Computed values

r2SCAN run on HfRhBi (F-43m), at 600 K finished: 3rd-order/2nd-order force ratio in percent for thermal displacements with classical statistics = 19, percent of heat-carrying phonon scattering due to four-phonon processes = 7, coherences' conductivity κ_C as a percentage of total lattice thermal conductivity = 1
r2SCAN+U run on Mn2ZrGe4O12 (P4/nbm), 600 K finished: 3rd-order/2nd-order force ratio in percent for thermal displacements with classical statistics = 20, percent of heat-carrying phonon scattering due to four-phonon processes = 11, coherences' conductivity κ_C as a percentage of total lattice thermal conductivity = 35
r2SCAN run on olivine-type NaErGeO4, 600 K finished: 3rd-order/2nd-order force ratio in percent for thermal displacements with classical statistics = 22, percent of heat-carrying phonon scattering due to four-phonon processes = 10, coherences' conductivity κ_C as a percentage of total lattice thermal conductivity = 17
r2SCAN+rVV10 run on CaY2Te4 (P2/m), 300 K finished: 3rd-order/2nd-order force ratio in percent for thermal displacements with classical statistics = 19, percent of heat-carrying phonon scattering due to four-phonon processes = 7, coherences' conductivity κ_C as a percentage of total lattice thermal conductivity = 2
r2SCAN+rVV10 run on K5CuPoO2 (P4/mmm), 300 K finished: 3rd-order/2nd-order force ratio in percent for thermal displacements with classical statistics = 26, percent of heat-carrying phonon scattering due to four-phonon processes = 15, coherences' conductivity κ_C as a percentage of total lattice thermal conductivity = 9
r2SCAN+rVV10 run on NiP2S6 (C2), 600 K finished: 3rd-order/2nd-order force ratio in percent for thermal displacements with classical statistics = 23, percent of heat-carrying phonon scattering due to four-phonon processes = 10, coherences' conductivity κ_C as a percentage of total lattice thermal conductivity = 4
r2SCAN run on MgAgAs-type ErPdSb, 600 K finished: 3rd-order/2nd-order force ratio in percent for thermal displacements with classical statistics = 23, percent of heat-carrying phonon scattering due to four-phonon processes = 12, coherences' conductivity κ_C as a percentage of total lattice thermal conductivity = 2
r2SCAN run on sodalite-type Ca4Al6O12S (I-43m), 600 K finished: 3rd-order/2nd-order force ratio in percent for thermal displacements with classical statistics = 21, percent of heat-carrying phonon scattering due to four-phonon processes = 22, coherences' conductivity κ_C as a percentage of total lattice thermal conductivity = 30
r2SCAN+U run on FeAl2TeO8 (Cmmm), 600 K finished: 3rd-order/2nd-order force ratio in percent for thermal displacements with classical statistics = 16, percent of heat-carrying phonon scattering due to four-phonon processes = 6, coherences' conductivity κ_C as a percentage of total lattice thermal conductivity = 4
r2SCAN run on Cu2HgO4 (I41/a), 600 K finished: 3rd-order/2nd-order force ratio in percent for thermal displacements with classical statistics = 21, percent of heat-carrying phonon scattering due to four-phonon processes = 15, coherences' conductivity κ_C as a percentage of total lattice thermal conductivity = 18
r2SCAN run on SrBe3O4 (P-62c), 600 K finished: 3rd-order/2nd-order force ratio in percent for thermal displacements with classical statistics = 19, percent of heat-carrying phonon scattering due to four-phonon processes = 13, coherences' conductivity κ_C as a percentage of total lattice thermal conductivity = 15
r2SCAN run on SrAuScS3 (P21/m), 300 K finished: 3rd-order/2nd-order force ratio in percent for thermal displacements with classical statistics = 20, percent of heat-carrying phonon scattering due to four-phonon processes = 13, coherences' conductivity κ_C as a percentage of total lattice thermal conductivity = 9